formula & system & method & remark & result \\
\hline
isolated (110)-oriented ZnO slab with 10 cation planes, cut from the F-43m zinc blende structure & indexed on a 4.5 × 4.5 × 4.5 Å cell, 2×2 cell, with 3 H2O taken up on each face per 58 Å² cell & r2SCAN+rVV10 & not checked against measurements & mean bond length in cation layer 1 (counted from the surface, mean of both faces) 2.029 Å; mean bond length in cation layer 2 (counted from the surface, mean of both faces) 1.970 Å; mean bond length in cation layer 3 (counted from the surface, mean of both faces) 1.969 Å; mean bond length in cation layer 4 (counted from the surface, mean of both faces) 1.968 Å; mean bond length in cation layer 5 (counted from the surface, mean of both faces) 1.968 Å \\
OH–Si(111) with 100% coverage of the atop sites & In atom (in C2H6In; bonded to 2 C, and to O of the surface) of reacted InMe3 (split into C2H7InO (with OH from the slab, with no bond to the surface) and CH3 (on Si)), coverage 0.87 per nm² & r2SCAN ΔSCF on r2SCAN+rVV10 geometries & not checked against measurements; an idealized termination; other products may be lower & initial-state part of the In 3d5/2 shift (relative to In bonded to 3 C in gaseous InMe3) 0.86 eV \\
polar o-HfO$_{2}$ co-doped on the cation sublattice with Al (6.25%) and Nb (6.25%) & (001) film at -2% biaxial strain, one quasi-random Hf28Al2Nb2O64 cell, uniform polarization reversal through the tetragonal structure & r2SCAN & the same calculation in r2SCAN+rVV10 missed its lab check; the tetragonal structure is distorted; real films switch at far lower fields & intrinsic coercive field from the path's steepest slope (forward) 15.4 MV/cm; intrinsic coercive field from the path's steepest slope (backward) 19.4 MV/cm \\
O_2Ge≡Si• near the interface of SiO$_{2}$ on Ge(001) & 1.1 Å into the amorphous SiO2 from interface 2, total charge 0, reaction: Si• + HCl → Si-Cl + H & LC-ωPBE & one path at one site in one model; not checked against measurements & energy of the initial state relative to the neutral dangling bond alone and HCl in the gas 0.65 eV; energy of the transition state relative to the neutral dangling bond alone and HCl in the gas 0.84 eV; reaction energy from separated reactants to separated products 0.01 eV \\
tetragonal germanium dioxide & $\mathrm{As_{Ge}}$-$\mathrm{As_{Ge}}$, charge +1, spin 1/2, about C2v symmetry, nucleus: O with 3 Ge at 1.87 to 1.90 Å, 4.34 Å from the atom with the most spin, mean of 2 alike & HSE06 & this charge is never the stable one & isotropic ¹⁷O hyperfine coupling a -18.3 MHz; axial ¹⁷O hyperfine coupling b (A∥ = a + 2b) -1.34 MHz; quadrupole coupling eQVzz/h of ¹⁷O 8.04 MHz; field-gradient asymmetry η 0.07; net spin on the atom (in its Voronoi cell) 0.009 electrons; net s spin on the atom (in its PAW sphere) 0.002 electrons \\
hafnon (hafnium silicate) & $\mathrm{La_{Hf}}$-$\mathrm{H_{i}}$, charge +2, spin 1, about C1 symmetry, nucleus: H with 1 O at 0.99 Å and 1 La at 2.65 Å, part of the defect, 6.68 Å from the atom with the most spin & HSE06 & the defect's images may have set the spin's place & principal ¹H hyperfine value (smallest in size) -0.17 MHz; principal ¹H hyperfine value (middle in size) -0.22 MHz; principal ¹H hyperfine value (largest in size) 0.31 MHz \\
polar Pca2₁ orthorhombic Hf$_{0.5}$Zr$_{0.5}$O$_{2}$ & (011) film at 0% biaxial strain, one quasi-random Hf16Zr16O64 cell, uniform polarization reversal through the tetragonal structure & LDA & not checked against measurements & switching barrier 60.2 meV per formula unit; spontaneous polarization (half the charge switched along c) 56.6 μC/cm² \\
amorphous Ga-Zn-O with Ga:Zn = 1:5 & Zn atom (bonded to 3 O and 1 H; to 5 O without the defect; 1.68 Å from the defect) at an O vacancy holding two H (charge 0; as two H on metals; the missing O was bonded to 1 Ga and 3 Zn; nearest metals Ga at 1.6 Å, Zn at 2.1 Å, Zn at 2.2 Å, Zn at 3.0 Å and Zn at 3.5 Å) & r2SCAN & such values missed their lab check; a learned potential made the glass; includes a lasting rearrangement of the glass & quadrupole coupling C_Q of ⁶⁷Zn -23.0 MHz; field-gradient asymmetry η 0.34 \\
tetragonal strontium titanate & $\mathrm{Pd_{Ti}}$ center, charge -1, spin 1/2, about C1 symmetry, nucleus: O with 1 Ti at 1.82 Å, 1 Pd at 2.13 Å and 3 Sr at 2.56 to 2.76 Å, 2.13 Å from the atom with the most spin, mean of 2 alike & PBEsol on HSE06 geometries & some of the distortion may be the host's own & isotropic ¹⁷O hyperfine coupling a -92.0 MHz; axial ¹⁷O hyperfine coupling b (A∥ = a + 2b) -18.9 MHz; quadrupole coupling eQVzz/h of ¹⁷O -2.51 MHz; net spin on the atom (in its Voronoi cell) 0.124 electrons \\
h-boron nitride & $\mathrm{Be_{B}}$ center, at the measured lattice, charge 0, spin 1/2, about C2v symmetry, nucleus: N with 3 B at 1.44 to 1.45 Å, 2.45 Å from the atom with the most spin, mean of 2 alike & PBEsol on HSE06 geometries & - & isotropic ¹⁴N hyperfine coupling a 0.70 MHz; axial ¹⁴N hyperfine coupling b (A∥ = a + 2b) 1.94 MHz; quadrupole coupling eQVzz/h of ¹⁴N -0.57 MHz; net spin on the atom (in its Voronoi cell) 0.038 electrons \\
amorphous 4:1:1 indium-gallium-zinc oxide & O atom (bonded to 2 In and 1 Zn; to 3 In and 1 Zn without the defect; 1.43 Å from the defect) at interstitial H (charge -1; as a hydroxyl; nearest metals Zn at 2.5 Å, In at 2.5 Å, In at 2.7 Å, In at 2.8 Å and In at 3.0 Å) & r2SCAN & such values missed their lab check; a learned potential made the glass; metals trap two of the electrons, and in HSE06 such forms are almost never as stable as charge +1; includes a lasting rearrangement of the glass & quadrupole coupling C_Q of ¹⁷O 3.91 MHz; field-gradient asymmetry η 0.59 \\
O vacancy near the amorphous Al$_{2}$O$_{3}$/β-Ga$_{2}$O$_{3}$($\bar{2}$01) interface & 3.1 Å into the amorphous Al2O3 from interface 1 & HSE06 & one site in one model; one charge is only metastable; this method missed its lab check & transition level above valence band of β-Ga2O3 (+1/0) 4.30 eV \\